Computed values

* Ta₄NiS₈ [#164]: HSE06 theoretical band gap 0.00 eV
* BiNaK₂Sb₂ [#72]: r2SCAN+rVV10 theoretical band gap 0.45 eV
* Tl3Y2CrSe6 [C2/m]: r2SCAN+rVV10 theoretical band gap 0.39 eV
* V₃Tl₂LiF₁₂ [#166]: HSE06 theoretical band gap 3.10 eV
* ZnAuMg [#194]: r²SCAN theoretical band gap 0.00 eV
* VRb₃Br₇ [#8]: HSE06 theoretical band gap 1.53 eV
* Rb3Pm2DyO6 [C2/m]: HSE06 (remark: 4f levels left out) theoretical band gap 4.93 eV
* ThCe₃O₈ [#221]: HSE06 theoretical band gap 3.30 eV
* Na3MnIn3Cl8 [R-3m]: HSE06 theoretical band gap 3.07 eV
* Gd5Si3C [P63/mcm]: r²SCAN theoretical band gap 0.00 eV
* CrMn₄Se₈ [#166]: HSE06 theoretical band gap 0.00 eV
* AuCu₅BaP₂ [#123]: HSE06 theoretical band gap 0.00 eV
* Ti₁₇O₂₄N₆ [#5]: HSE06 theoretical band gap 1.11 eV
* filled skutterudite Os₄ThP₁₂: HSE06 theoretical band gap 0.71 eV
* C₆H₁₆N₆O₁₀Zn [#15]: HSE06 theoretical band gap 5.17 eV
* Sr4Si2O7F2 [P21/c]: HSE06 theoretical band gap 6.08 eV